Calculated properties

r2SCAN predicts that C4N2Nb2O2W5 in P63/mmc, #194 has a density of 12.39 g/cm³, an energy above competing phases of 88 meV/atom, a cohesive energy of 7.38 eV/atom and a states at Fermi level of 0.23 per eV per atom.